W2Mo3C5 in P-6m2 by PBE => lattice parameter along the a axis 2.917 Å, c-axis lattice parameter 14.16 Å
InGaAl2O6 in Cm, Cd substituting for In (Cd_In), 25% Cd doping by HSEsol => computed largest gap near E_F 3.307 eV, computed ε(lowest unoccupied) − ε(highest occupied) 0.375 eV, net spin magnetization integrated over the cell 1 μ_B, maximum local spin moment 0.246 μ_B
(11-20)-oriented CaFI surface in P6_3/mmc, film 11.0 angstroms in thickness by LDA (remark: doubtful: it includes the strain energy of another functional's geometry) => surface energy σ 0.23 J m⁻²
(010)-oriented Ga3As2Sb surface in Imm2, film 6.2 angstroms in thickness by PBEsol+D3(BJ) => computed E_gap 0.00 eV